Calculated properties

As grain-boundary diffusion in the Σ = 11 (113)[1$\bar{1}$0] symmetric tilt GB of FCC Rh by GGA-PBEsol (remark: the same calculation in r2SCAN missed its lab check) → energy barrier for migration along [1$\bar{1}$0] of the pair formed by As on a Rh site and a Rh vacancy 1.26 eV, energy barrier for migration along [33$\bar{2}$] of the pair formed by As on a Rh site and a Rh vacancy 1.68 eV, E$_m$(As_i) along [1$\bar{1}$0], interstitial or interstitialcy 2.16 eV, E$_m$(As_i) along [33$\bar{2}$], interstitial or interstitialcy 2.21 eV